DFT results

[linear response in PBEsol] NbTi₂H₂ (space group #139): electron-phonon coupling constant λ = 0.88
[linear response in r2SCAN] Ca₃Li₂C₄ (space group #139): electron-phonon coupling constant λ = 0.55
[linear response in PBEsol] MoTi (space group #221): electron-phonon coupling constant λ = 1.84
[linear response in r2SCAN] ThIrAl (space group P-62m): electron-phonon coupling constant λ = 0.41